Within RPBE//rev-vdW-DF2, AlCl₃(a) → AlCl₂(a) + Cl(a) on the Rh(100) facet (remark: it probably has a faster way to split) is found to have an activation barrier from the adsorbed reactant of 0.06 eV and an energy of the transition state relative to the gas-phase reactant of -1.14 eV.

Within optB88-vdW//rev-vdW-DF2, the surface reaction N₂O* → N₂* + O* over Ru(0001) at a chd coverage of 1.9 per nm² (1.59 nm² cell, chd: 1,3-cyclohexadiene) (remark: the same calculation in rev-vdW-DF2 missed its lab check on clean surfaces' barriers) is found to have an activation barrier from the adsorbed reactant of 0.11 eV, a reverse activation barrier from the separately adsorbed products of 2.99 eV and an energy of the transition state relative to the gas-phase reactant of -1.42 eV.

the reaction AlCpCl* → Al(Cp)* + Cl* on Al/Ru-terminated RuAl(110) was studied in RPBE//rev-vdW-DF2 (remark: an adsorbate's ring lies on the surface, and has nearly left its metal; the top lies below the separated reactants or products), where its activation barrier from the adsorbed reactant equals 0.66 eV.

Within rev-vdW-DF2, the reaction Ti(CH3CH(CH3)O)2* → Ti(CH3CH(CH3)O)(CH3C(CH3)O)* + H* on Si/Ti-terminated Ti5Si3(0001) (remark: this method missed its lab check; the program warned about an electronic state) is found to have an activation barrier from the adsorbed reactant of 0.33 eV.

Within RPBE//rev-vdW-DF2, CC(O)CHC(O)O* → OC(O)CHCO* + C* on Pt(111) is found to have an activation barrier from the adsorbed reactant of 0.51 eV.

the reaction CHCHC* → CHC* + CH* on Ni-terminated δ-Ni2Si(100) (axes b < a < c) precovered with 15.3 Si per nm² (supercell area of 1.05 nm²) was studied in optB88-vdW//rev-vdW-DF2 (remark: the same calculation in rev-vdW-DF2 missed its lab check on clean surfaces' barriers; the surface itself rearranges), where its activation barrier from the adsorbed reactant equals 1.87 eV, its reverse activation barrier from the separately adsorbed products equals 2.12 eV and its energy of the transition state less that on the clean surface, both relative to the gas equals -0.27 eV.

MoBr₄(ads) → MoBr₃(ads) + Br(ads) on Mo(110) at a H precoverage of 10.7 nm⁻² (supercell area of 1.12 nm²) was studied in RPBE//rev-vdW-DF2 (remark: it may split as it lands), where its activation barrier from the adsorbed reactant equals 0.56 eV.

the reaction CH3* → CH2* + H* on Al-terminated NiAl(100) was studied in RPBE//rev-vdW-DF2, where its activation barrier from the adsorbed reactant equals 1.41 eV.